DFT results

Formula & Space group & System & Theory & Remark & Result \\
\hline
gaseous ScCl2(SH)⁻ & - & doublet, anion of: dichloro(sulfanyl)scandium & ωB97X-D3(BJ) & - & zero point energy (ZPE) 0.282 eV; minimum harmonic frequency ω$_{min}$ 72 1/cm; maximum harmonic wavenumber ν̃_max 2724 1/cm \\
Zn-substituted wurtzite AlN, 6.25% on cation sites, with 2.08% of N sites vacant to compensate & - & stress-free, one Al$_{45}$Zn$_3$N$_{47}$ SQS, most favourable unconstrained ferroelectric reversal path identified in a cell of 48 f.u. & r2SCAN+rVV10 & - & volume per cation at the transition state 21.46 Å3; lattice parameter ratio c/a of the transition-state structure 1.614; calculated band-gap energy (at the transition state) 1.54 eV \\
HfI4 adsorbed on bare monoclinic WO3(001) & - & coverage 0.92 per nm², intact & ωB97M-V//r2SCAN+rVV10 & not checked against measurements & ΔE$_{ads}$ (negative means binding) -1.80 eV \\
aqueous half-reaction [V(H2O)6]³⁺ + e⁻ ⇌ [V(H2O)6]²⁺ & - & - & PBE0-D3(BJ)/SMD//B3LYP-D4 with 12 explicit outer waters & the method's mean absolute error on like measurements is 0.19 V & E° vs SHE -0.19 V \\
(0001)-oriented wurtzite GaN between shorted (110)-oriented tungsten electrodes & - & 8 cation planes thick, bcc W strained to fit the film, single domain, at the interface that the polarization points away from & r2SCAN+rVV10 & not checked against measurements; an interface reacted & interfacial N–W contact density (N in the film, W in the electrode) 29.7 per nm²; shortest distance from a film nitrogen atom to an electrode tungsten atom 1.99 angstrom; interatomic distance averaged over N(film)···W(electrode) contacts 2.20 angstrom; interfacial Ga–W contact density (Ga in the film, W in the electrode) 27.4 per nm²; shortest distance from a film gallium atom to an electrode tungsten atom 2.60 angstrom; interatomic distance averaged over Ga(film)···W(electrode) contacts 2.90 angstrom \\
a free-standing (001) film of 2 cation layers cut from antipolar orthorhombic (Pbca) ZrO2 & - & indexed on a 10.1 × 5.3 × 5.1 Å cell, bare & HSE06 on r2SCAN+rVV10 geometries & not checked against measurements; the film left that phase as it relaxed, and what it became depends on the search & surface excess energy per unit area relative to the parent crystal, averaged over both sides 1.184 J/m²; ΔE$_{tot}$ w.r.t. the bulk P21/c phase 1034.0 meV per cation; abs. face-to-face vacuum-level offset 0.00 eV \\
Ru(0001), with a full layer of H in fcc hollows & - & C atom (in C6H12; bonded to H and 2 C, and to Ru of the surface; C-C 1.49 to 1.54 Å, C-surface Ru 2.17 Å) of reacted 3-hexyne (turned into C6H11 (with H from the slab, on H and Ru)), coverage 0.99 per nm² & r2SCAN+rVV10 & other products may be lower & bonded C–H distance 1.14 angstrom; Δz above the uppermost heavy atom of the adsorbate-free surface 2.0 angstrom \\
m-hafnia & - & Pb-for-Hf substitution, most stable configuration of each charge state & DD-r2SCAN & not checked against measurements & donor level (1+/0) above E$_v$ 0.65 eV; pressure coefficient of the (+1/0) transition level relative to the valence band maximum -4 meV/GPa; pressure coefficient of the depth of the (+1/0) charge transition level below the conduction band edge 12 meV/GPa \\
gaseous MoI3 & - & name: molybdenum triiodide & r2SCAN-D4//ωB97X-D3(BJ) & not checked against measurements & IE_v 7.96 eV; adiabatic ionisation potential (AIP) 8.04 eV; EA_ad 2.82 eV \\
rutile TiO2 & P42/mnm & C on O's site & r2SCAN with HSE06 band edges & a charge may not be stable; such peaks were too low in GaN & photoluminescence peak energy for radiative recombination of a valence-band hole with the defect in charge state -2 1.47 eV \\
gaseous Al(acac)2 & - & name: bis(acetylacetonato)aluminium & r2SCAN-D4//ωB97X-D3(BJ) & not checked against measurements & IE_v 5.08 eV; adiabatic ionisation potential (AIP) 4.78 eV; VEA 0.59 eV \\
amorphous indium gallium oxide with an atomic In:Ga ratio of 1:1 & - & Ga atom (bonded to 4 O; 2.86 Å from the defect) at an O vacancy holding one H (charge -1; as H on metal; the missing O was bonded to 2 In and 1 Ga; nearest metals Ga at 1.7 Å, In at 2.3 Å, In at 2.4 Å, Ga at 3.1 Å and In at 3.2 Å) & LAK on r2SCAN geometries & such values missed their lab check; a learned potential made the glass; metals trap two of the electrons, and in HSE06 such forms are almost never as stable as charge +1 & ⁷¹Ga quadrupolar coupling constant C_Q 20.6 MHz \\
titanium nitride & Fm$\bar{3}$m & Cu-for-N substitution & optB86b-vdW on r2SCAN geometries & not checked against measurements & E$_{sol}$(Cu) vs. bulk Cu and N$_2$ 6.19 eV \\
amorphous form of Ga$_2$O$_3$ & - & O atom (bonded to 3 Ga; 2.89 Å from the defect) at interstitial H (charge -1; as a hydroxyl; nearest metals Ga at 2.5 Å, Ga at 2.5 Å, Ga at 2.8 Å, Ga at 3.0 Å and Ga at 3.0 Å) & r²SCAN & such values missed their lab check; a learned potential made the glass; metals trap two of the electrons, and in HSE06 such forms are almost never as stable as charge +1; includes a lasting rearrangement of the glass; the sign means little, as η is near 1 & C_Q(¹⁷O) 5.03 MHz; quadrupole asymmetry parameter η 0.90 \\
2×1-reconstructed (100) face of silicon with one hydrogen atom chemisorbed on every dimer atom & - & band of the symmetric C-H stretch of CH3 bonded to Si (3 modes per cell) at the reacting site after the step Si-H* + SiMe3(NMe2) → Si-SiMe3* + HNMe2, lateral cell size 1.2 nm² & rev-vdW-DF2 & the product may have lower forms & mean bond length ⟨r⟩ of the stretching bonds 1.103 angstrom \\
β-silicon nitride & P6$_3$/m & Os-for-Si substitution, charge 0, atom: Si with 4 N at 1.71 to 1.78 Å, 3.6 Å from the defect & r2SCAN ΔSCF & such values missed their lab check; the frozen core may make Si's shifts 10 to 20% too large & Si 2p core-level shift relative to the perfect crystal 0.21 eV; Si 2p initial-state CLS vs. defect-free bulk 0.24 eV; final-state contribution to the Si 2p core-level shift relative to the perfect crystal -0.03 eV \\